compound  symmetry  case  method  remark  result
MgSnSi2O6  C2/c  (001) face, 10.3 Å film  MS-B86bl  -  ionization potential 5.61 eV
Cs2PtF6  P-3m1  (11-20) face, 6.2 Å film  HSE03  -  electron affinity 2.46 eV
TaW7  Pm-3  -  SevenNet-0 (machine-learned potential)  -  arithmetic mean of the Voigt and Reuss shear moduli 78.04 GPa; Hill-averaged Young's modulus 215.8 GPa; elastic stiffness constant C11 488.7 GPa; elastic stiffness constant C12 214.1 GPa; elastic stiffness constant C44 52.46 GPa; polycrystalline Poisson's ratio ν (Hill average) 0.382
rhombohedral perovskite LaCuO3  -  point defect S_O, 1 in 24  r2SCAN meta-GGA  -  a-axis length 5.541 angstrom; c 13.30 angstrom; avg. dopant–NN distance (2 neighbors) 2.130 angstrom; ΔV_atom/V_atom 3.183 %
GaAl2PSb2  Cm  neutral point defect Sb_i, 30-atom cell  DFT-LDA  doubtful  calculated width of the largest electronic gap close to E_F 0.228 eV; calculated occupied-unoccupied gap 0.000 eV
Ba2IrCu  R3m  Au substituting for Cu, 1 in 7  r²SCAN+SOC  -  average DOS within approximately ±0.4 eV of the Fermi level 0.656 states/eV per atom
RhGe  Pnma  (001) surface, 9.7 Å film  r2SCAN meta-GGA  -  mean nearest-neighbour distance 2.445 angstrom; slab thickness between the outermost nuclei 8.395 angstrom; minimum distance between any two atoms 2.433 angstrom
Zn3Ga2Si3N8  Cmm2  point defect Sb_Zn (4-fold site), 1 in 6  r2SCAN meta-GGA  -  cell spin magnetic moment 0.926 μB; highest spin moment of any atom 0.126 μB
LaRh2Zn3  P6/mmm  -  r2SCAN meta-GGA  -  a-axis length 5.421 angstrom; c 4.111 angstrom
WMoS2Se2  C2/m  sheet, 2 layers  vdW-DF3-opt2  -  electron affinity 4.61 eV
HgPb2Br4  C2/m  (110) surface, 8.4 Å film  r2SCAN meta-GGA  -  surface energy γ 0.14 J m⁻²
Ti2VSi6  C222  -  DFT (PBEsol)  without LO-TO splitting  highest phonon wavenumber at q = 0 (without LO–TO splitting) 422 1/cm
SrCo4Ge6  I-42m  (001) face, 8.5 Å film  r2SCAN meta-GGA  -  mean nearest-neighbour distance 2.387 angstrom; slab thickness between the outermost nuclei 8.002 angstrom; minimum distance between any two atoms 2.242 angstrom
TaMo3Se8  Pmm2  -  r²SCAN+D3(BJ)  -  formation enthalpy -0.79 eV per atom
HfFeB4  Cmmm  point defect N_B (site 2 of 3), 1 in 16  r2SCAN meta-GGA  -  average DOS within approximately ±0.4 eV of the Fermi level 0.348 states/eV per atom
Ho2PdZn  P4/mmm  (110) surface, 5.0 Å film  SevenNet-l3i5 (machine-learned potential)  -  surface energy γ 0.65 J m⁻²